First-principles data

| crystal | symmetry | method | remark | result |
|---|---|---|---|---|
| HfV₂O₅ | Cmcm | r2SCAN+U | - | maximum magnetic moment on an individual atom 1.50 μB; spontaneous magnetization 0.00 T; energy gain of the FM state over the most stable alternative spin configuration -11 meV per magnetic atom |
| Ba₃FeWN₅ | Pnnm | DFT-r2SCAN | - | computed minimum direct energy gap 1.49 eV |
| Al₆TaV₃O₁₆ | P1̄ | DFT-HSE06 | - | volume per atom 10.7 A^3/atom |
| Ni₃IrO₅ | Pmn2₁ | r2SCAN+U | - | density ρ 8.54 g/cc; E_hull (compound itself excluded from the hull) 53 meV/atom; electronic density of states at the Fermi level N(E_F) 0.18 per eV per atom |
| Fr4Sr3CaBi4 | Pm | r2SCAN+rVV10 | - | G 11 GPa; tensile modulus 28 GPa |
| GdZrO₄ | P2₁/c | DFT-r2SCAN | the magnetic order is undecided | maximum magnetic moment on an individual atom 6.84 μB; spontaneous magnetization 0.00 T; energy gain of the FM state over the most stable alternative spin configuration 0.0 meV per magnetic atom |
| Ca3Ru | R-3m | DFT-r2SCAN | the magnetic order is undecided | total magnetic moment per atom 0.07 μ_B/atom |
| MoNi2Si2 | R-3m | DFT-r2SCAN | the magnetic order is undecided | maximum magnetic moment on an individual atom 0.22 μB; spontaneous magnetization 0.05 T; unsigned degree of spin polarisation at E_F 26 %; energy gain of the FM state over the most stable alternative spin configuration 2 meV per magnetic atom |
| InVO₃ | P2/c | r2SCAN+U | - | formation energy -2.19 eV/atom |
| Ti₁₁S₂ | C2/m | DFT-r2SCAN | - | total magnetic moment per atom 0.00 μ_B/atom |
| CrTiN₂ | R3̄m | DFT-r2SCAN | - | maximum magnetic moment on an individual atom 2.23 μB; spontaneous magnetization 0.65 T; unsigned degree of spin polarisation at E_F 81 %; energy gain of the FM state over the most stable alternative spin configuration 132 meV per magnetic atom |
| CsHgF₂ | P4/nmm | DFT-HSE06 | - | computed bandgap 1.19 eV |
| Cu₂Mg₃O₅ | C2/m | r2SCAN+U | - | density ρ 4.85 g/cc; E_hull (compound itself excluded from the hull) 29 meV/atom |
| GeV₂S₅ | P4̄m2 | r2SCAN+rVV10 | - | formation energy -0.91 eV/atom |
| ScIn₅S₄ | P2/m | r2SCAN+rVV10 | - | formation energy -0.85 eV/atom |
| AgAlTi₂O₆ | C2/m | PET-MAD, harmonic, on a structure that the potential relaxed and DFT didn't | - | minimum optical mode frequency at Γ from a machine-learning force field (MLFF, imaginary modes negative) 51 cm⁻¹; highest zone-centre mode wavenumber from an ML force field neglecting LO/TO splitting 822 cm⁻¹; phonon ω_min over cell-doubling q (ML potential, < 0 if imaginary) 41 cm⁻¹; largest imaginary phonon frequency from a machine-learning potential (given as negative, 0 if none) 0 cm⁻¹; maximum phonon frequency (machine-learning potential) 873 cm⁻¹; MLIP-predicted mean phonon wavenumber 374 cm⁻¹ |
| ThHf2Fe9 | R-3m | DFT-r2SCAN | - | bulk modulus B_0 144 GPa |
| BaTcO3 | Pm-3m | DFT-PBEsol | - | total magnetic moment per atom 0.00 μ_B/atom |
| Li₅Cd₄Al₂VS₁₂ | Pm | DFT-r2SCAN | - | formation energy -1.16 eV/atom |
| La₂In₃N₅ | R3̄m | DFT-r2SCAN | - | density ρ 7.75 g/cc; E_hull (compound itself excluded from the hull) 147 meV/atom; energy of cohesion 4.43 eV/atom |
| BaHfWO₆ | P1̄ | DFT-r2SCAN | - | formation energy -3.14 eV/atom |
| Sr₅La₂Sc₂Ti₄V₂Sb₂O₁₇ | I4/mmm | DFT-r2SCAN | - | density ρ 5.49 g/cc; E_hull (compound itself excluded from the hull) 39 meV/atom; energy of cohesion 6.21 eV/atom; electronic density of states at the Fermi level N(E_F) 0.14 per eV per atom |
| Ni7IrTa4Te8 | Cm | DFT-r2SCAN | - | density ρ 9.34 g/cc; E_hull (compound itself excluded from the hull) 38 meV/atom; energy of cohesion 4.87 eV/atom; electronic density of states at the Fermi level N(E_F) 0.51 per eV per atom |
| InWO3 | P-1 | r2SCAN+rVV10 | - | volume per atom 13.4 A^3/atom |